Simulation summary

GAM predicts that Ga substituting for Zn (site 2 of 2) in CdZn2Te3 in C2221 (1 in 8) has a theoretical largest eigenvalue gap in the neighborhood of the Fermi level of 0.690 eV and a theoretical E_gap (HOMO-LUMO) of 0.000 eV.